Simulation summary

HSE gives Be on Ga's site next to a vacancy of Ga in wurtzite GaN in P63mc (in its lowest form at each charge) (remark: the spin is unsure; not checked against measurements) a transition level above the valence band top at a hydrostatic volume change of -1.5% (-1/-2) of 1.750 eV, a transition level above the valence band top at a hydrostatic volume change of +1.5% (-1/-2) of 1.737 eV, a transition level above the valence band top at -2% biaxial strain in the (001) plane (-1/-2) of 1.662 eV, a transition level above the valence band top at +2% biaxial strain in the (001) plane (-1/-2) of 1.663 eV, a transition level above the valence band top at -1% strain under uniaxial stress along [100] in the most favourable orientation (-1/-2) of 1.697 eV and a transition level above the valence band top at +1% strain under uniaxial stress along [100] in the most favourable orientation (-1/-2) of 1.717 eV.